First-principles data

r2SCAN predicts that NbCuCo<sub>4</sub> (F-43m, #216) has a volume of 12.2 Å³/atom.